DFT results

NiTa2O6 [Pbcn] by r2SCANh → theoretical E_g (direct) 4.06 eV, ρ 8.61 g/cm^3, decomposition energy (negative if stable) 10 meV/atom
Y3ScO6 [R-3] by Boltzmann equation in the hybrid HSE06 → κ_C/(κ_P + κ_C) at 300 K (phonon BTE, HSE06) 4.13 %, max/min LTC anisotropy at 300 K (DFT-HSE06 + BTE) 1.10, phonon thermal conductivity κ_ph in the direction where it is lowest, from the Boltzmann equation with HSE06 at 300 K 11.40 W m⁻¹ K⁻¹, mean relative phonon linewidth at 300 K (HSE06) 1.5 %, average lattice thermal conductivity at 300 K from the Boltzmann transport equation (HSE06) 12.20 W m⁻¹ K⁻¹